| compound | space group | functional | energy per atom referenced to the P3121 structure [meV atom⁻¹] |
|---|---|---|---|
| TiO₂ (titanium(IV) oxide) | Fd-3m | PBEsol | -8.32 |
| trigonal elemental selenium | - | PBE+D4+SOC | 0.00 |